First-principles data

At the hybrid DFT (HSE06) level, RbLi2AcBi2 (space group C2/m, #12) shows a shear modulus (VRH average) of 18.06 GPa, a VRH Young's modulus of 42.84 GPa, a Voigt-Reuss-Hill Poisson ratio ν_VRH of 0.186, an isotropic aggregate VP of 2.764 km/s, a transverse wave speed cT in a polycrystalline solid of 1.717 km/s and a ΘD (elastic) of 174.6 K. According to hybrid DFT (HSE06), K3NbO2S2 (space group Fmm2, #42) has a shear modulus (VRH average) of 8.83 GPa, a VRH Young's modulus of 22.39 GPa, a Voigt-Reuss-Hill Poisson ratio ν_VRH of 0.268, an isotropic aggregate VP of 3.484 km/s, a transverse wave speed cT in a polycrystalline solid of 1.963 km/s and a ΘD (elastic) of 214.8 K. According to SevenNet-l3i5 (machine-learned potential), NbCo2B2 (space group Cmc21, #36) has a shear modulus (VRH average) of 105.5 GPa, a VRH Young's modulus of 280.1 GPa, a Voigt-Reuss-Hill Poisson ratio ν_VRH of 0.327, an isotropic aggregate VP of 7.232 km/s, a transverse wave speed cT in a polycrystalline solid of 3.664 km/s and a ΘD (elastic) of 571.0 K. At the DFT (PBEsol) level, CdHg2S2Se (space group Cmc21, #36) shows a shear modulus (VRH average) of 15.26 GPa, a VRH Young's modulus of 42.04 GPa, a Voigt-Reuss-Hill Poisson ratio ν_VRH of 0.377, an isotropic aggregate VP of 3.341 km/s, a transverse wave speed cT in a polycrystalline solid of 1.485 km/s and a ΘD (elastic) of 167.8 K. At the MACE-MPA-0 (machine-learned potential) level, GdBiO3 (space group Cm, #8) shows a shear modulus (VRH average) of 27.08 GPa, a VRH Young's modulus of 70.85 GPa and a Voigt-Reuss-Hill Poisson ratio ν_VRH of 0.308. According to PET-OMat-S (machine-learned potential), ordered Cu2NiSi0.5Ge0.5O5 (space group Cm, #8) has a shear modulus (VRH average) of 42.39 GPa, a VRH Young's modulus of 112.8 GPa, a maximum zone-centre vibrational frequency of the computational cell of 917.6 cm⁻¹, a mixing energy relative to Cu2NiSiO5 and Cu2NiGeO5 in the C2/m structure of 1.363 meV atom⁻¹, a Voigt-Reuss-Hill Poisson ratio ν_VRH of 0.330 and an isotropic aggregate VP of 5.837 km/s. According to PET-OMat-S (machine-learned potential), Fe13InGa2 (space group Amm2, #38) has a shear modulus (VRH average) of 50.63 GPa, a VRH Young's modulus of 133.7 GPa, a maximum zone-centre vibrational frequency of the computational cell of 325.0 cm⁻¹, a mixing energy relative to Fe13Ga3 and Fe13In3 in the Amm2 structure of 14.40 meV atom⁻¹, a Voigt-Reuss-Hill Poisson ratio ν_VRH of 0.320 and an isotropic aggregate VP of 4.840 km/s. According to PET-OMAD-S (machine-learned potential), BiSb7 (space group R3m, #160) has a shear modulus (VRH average) of 24.65 GPa, a VRH Young's modulus of 61.71 GPa, a maximum zone-centre vibrational frequency of the computational cell of 135.8 cm⁻¹, a mixing enthalpy (reference states: Bi and Sb, both in space group R-3m) of 2.339 meV atom⁻¹, a Voigt-Reuss-Hill Poisson ratio ν_VRH of 0.252 and an isotropic aggregate VP of 3.206 km/s. According to DFT (r2SCAN), MoRuIr6Co4 (space group P-1, #2) (remark: doubtful) has a shear modulus (VRH average) of 148.4 GPa, a VRH Young's modulus of 379.7 GPa, a maximum zone-centre vibrational frequency of the computational cell of 245.2 cm⁻¹, a mixing energy relative to RuIr3Co2 and MoIr3Co2 in the C2/m structure of -10.33 meV atom⁻¹, a Voigt-Reuss-Hill Poisson ratio ν_VRH of 0.279 and an isotropic aggregate VP of 5.418 km/s. At the PET-MAD-S 1.6 (machine-learned potential) level, Ca3TaN3 (space group Cmcm) shows a shear modulus (VRH average) of 49.73 GPa, a VRH Young's modulus of 124.5 GPa, a Voigt-Reuss-Hill Poisson ratio ν_VRH of 0.251, an isotropic aggregate VP of 5.566 km/s, a transverse wave speed cT in a polycrystalline solid of 3.208 km/s and a ΘD (elastic) of 413.7 K. According to PET-OMAD-S (machine-learned potential), Mg3SiGe (space group Pmc21, #26) has a shear modulus (VRH average) of 25.12 GPa, a VRH Young's modulus of 65.50 GPa, a maximum zone-centre vibrational frequency of the computational cell of 317.1 cm⁻¹, a mixing energy relative to Mg3Si2 and Mg3Ge2 in the P4/mbm structure of 3.087 meV atom⁻¹, a Voigt-Reuss-Hill Poisson ratio ν_VRH of 0.304 and an isotropic aggregate VP of 5.471 km/s. According to DFT (PBEsol), BaIrPtO6 (space group P312, #149) (remark: doubtful) has a shear modulus (VRH average) of 31.81 GPa, a VRH Young's modulus of 85.67 GPa, an elastic constant C11 of 188.9 GPa, an elastic constant C12 of 119.0 GPa, an elastic constant C13 of 58.71 GPa and an elastic constant C33 of 89.13 GPa.